DFT results

alpha-Al2O3 (space group R-3c), N substitutional on O, charge -1, C2 symmetry / HSE06 at r2SCAN's lattice / average distance between the defect N atom and 4 neighboring Al atoms 1.852 Å